Simulation summary

When LiNbPtZn (F-43m, #216) is calculated with PBEsol (remark: doubtful), the average high-frequency dielectric constant is 27.25 and the static refractive index n(0) averaged over directions is 5.220.
We ran HSE12 on As4CaMg5 (P-3m1, #164) (-4.5% biaxial strain in the (10-10) plane) (remark: without LO-TO splitting) and found that its highest phonon wavenumber at q = 0 (without LO–TO splitting) is 314 1/cm.
When CuAu-ordered copper indium sulfide (+1% biaxial strain in the (100) plane) is calculated with r²SCAN, the energy relative to the unstrained structure is 1.711 meV per atom and the mean in-plane stress σ∥ (positive = tensile) is 1.287 GPa.
When AlMnO3 (R-3, #148) is calculated with r²SCAN (remark: not the ground state; without LO-TO splitting), the highest phonon wavenumber at q = 0 (without LO–TO splitting) is 674 1/cm.